First-principles data

HSE06 run on HfTaGa (Ima2) finished: V/N = 18.1 Å3/atom
AM05 run on CrB-type YSi (Cmcm, #63), -1.6% strain applied along the [100] axis finished: DOS near E_F (about ±0.2 eV) = 0.559 states/eV per atom, average Fermi velocity = 4.207 10⁵ m/s
r2SCAN run on BSi2P (I-42d, #122) finished: calculated density = 2.681 g cm⁻³, average nearest-neighbor distance ⟨d_NN⟩ = 2.083 Å, unit-cell edge length a = 4.962 Å, unit-cell parameter c = 9.856 Å, mean bond length between the P site and its 4 nearest neighbours = 2.291 Å
r2SCAN run on ordered Ba0.5Ca0.5WO4 (I-4, #82) finished: V/N = 15.0 Å3/atom
PET-OMAD-S (machine-learned potential) run on Cs2KAlH6 (Fm-3m, #225) (remark: without LO-TO splitting) finished: highest optical phonon frequency at Γ = 1491 cm⁻¹
r2SCAN run on In2GaAl2N5 (R3m), +2% uniaxial strain along [1-100], other dimensions held (remark: without LO-TO splitting) finished: highest optical phonon frequency at Γ = 820 cm⁻¹
HSE06 run on ordered Mg0.25Zn0.75Se0.5Te0.5 (P3m1, #156), at a pressure of 8 GPa finished: volumetric strain = -11.73 %
PBEsol run on ordered Cd0.25Mg0.25Zn0.5Te (I-4, #82) finished: θ_D from elastic constants = 193.3 K
r2SCAN run on ordered Sn0.75Si0.25 (Pmma, #51) finished: ΔH_f = 0.11 eV atom⁻¹
PET-OMAD-S (machine-learned potential) run on AuGaSnS4 (I-4, #82) finished: V/N = 22.9 Å3/atom
LDA run on perovskite KZnF3 finished: theoretical energy gap = 3.74 eV
PBEsol run on Hf2Au3Zn (P4mm, #99) finished: Drude ħω_p (rms average over x, y and z) = 3.807 eV, Drude ħω_p (ab-plane component) = 4.073 eV, Drude plasma energy ħω_p along the c axis = 3.211 eV, bulk resistivity × MFP, directional mean = 13.23 10⁻¹⁶ Ω m², resistivity–mean free path product in the basal plane = 11.56 10⁻¹⁶ Ω m², ρλ along the c-axis = 18.62 10⁻¹⁶ Ω m²